First-principles data

r2SCAN meta-GGA gives an In atom (bonded to 6 O; to 5 O without the defect; 3.47 Å from the defect) at interstitial H (charge -1; as H on metal; nearest metals Zn at 1.7 Å, Zn at 1.8 Å, In at 2.2 Å, Zn at 3.3 Å and Zn at 3.3 Å) in non-crystalline In-Zn oxide of metal composition In:Zn = 1:1 (remark: such values missed their lab check, which had only other elements; a learned potential made the glass; usually not the lowest form at this charge; includes a lasting rearrangement of the glass) a ¹¹⁵In NMR quadrupolar coupling parameter C_Q of 217 MHz and an asymmetry parameter η of the electric field gradient tensor of 0.73.
ωB97M-V/SMD//B3LYP-D4 predicts that HF-mediated Si–N bond breaking with H3O⁺ participation in the Si(NHSiH3)2F-NHSiH3 cluster model of SiN_x in aqueous media (explicit solvation by 3 extra waters, 1 molar etchant in preassociated form, associative channel) (remark: this method missed its lab check) has an electronic energy of the reactant complex relative to the isolated reactants of -39.8 kJ mol⁻¹, a relative electronic energy of TS1 (Si–F bond forming, separated reactants = 0) of -29.1 kJ mol⁻¹, an electronic energy of adduct IM1 with respect to the separated reactants of -95.5 kJ mol⁻¹, an electronic energy of the second intermediate (adduct) relative to the isolated reactants of -97.0 kJ mol⁻¹, an electronic energy of the hydrogen-transfer transition state (TS2) referenced to the infinitely separated reactants of -85.6 kJ mol⁻¹ and an electronic energy of the third intermediate (an adduct) with respect to the isolated reactants of -105.5 kJ mol⁻¹.